First-principles data

Formula  Space group  System  Method  Remark  Mean distance between the Al site and its first-shell neighbors [angstrom]
Al6Se7  P21/m  -  DFT (PBE)  -  2.696
Al3NPAs  Cm  -  DFT (PBEsol)  doubtful: the result may have an error that comes from the set-up or the analysis  2.178
AlGaO3  Cm  -  DFT (PBE)  -  1.895
Al2NAs  Cm  using the Ga2NAs cell parameters  r2SCAN meta-GGA  doubtful: the result may have an error that comes from the set-up or the analysis  2.150
InAl3O6  Cm  -  DFT (PBE)  -  1.930